Simulation summary

Compound; Symmetry; System; Functional; Remark; Result
Ni2PtGeSi2; Pmm2; P = 4 GPa; DFT-PBEsol; -; "a 3.186 Å; lattice parameter b 3.301 Å; unit cell dimension c 14.43 Å; density 9.658 g/cc; average nearest-neighbor distance 2.309 Å; min. Si–1NN distance 2.235 Å"
zirconium(III) nitride (ZrN); P63/mmc; (0001) plane strained biaxially by -0.8%; PET-OMAD-S (machine-learned potential); without LO-TO splitting; highest-frequency Γ mode without LO–TO splitting 631 1/cm
Bi2Ca4O; I4/mmm; ε_[001] = +1.5%, uniaxial; DFT-PBEsol; -; mean ε_trans -0.302 %
ordered Cd0.75Zn0.25S; P-43m; (001) plane strained biaxially by +1%; PBE+D3; -; "E_strain 0.791 meV per atom; average in-plane stress (tensile positive) 0.506 GPa"
Ga4PAs2Sb; P3m1; -; MACE-MPA-0+D3(BJ) (machine-learned potential); -; "C44 29.47 GPa; ν_H 0.294; estimated Vickers hardness (empirical correlation) 5.015 GPa; longitudinal sound speed in the polycrystalline material 4.723 km s⁻¹; transverse elastic wave velocity in the polycrystal 2.552 km s⁻¹; Debye temperature (elastic) 295.3 K"
Mo2Zr4BN; P-3m1; -; PET-MAD-S 1.6 (machine-learned potential); without LO-TO splitting; highest-frequency Γ mode without LO–TO splitting 575 1/cm
FeBi2ScO6; R3; ε_[0001] = -1.2%, uniaxial; DFT-PBEsol; -; atomic volume 12.8 Å^3/atom
Al3Y2Sc3N8; Cm; (010) plane strained biaxially by -1.6%; PET-OMat-S+D3(BJ) (machine-learned potential); -; "E_strain 6.292 meV per atom; average in-plane stress (tensile positive) -5.917 GPa"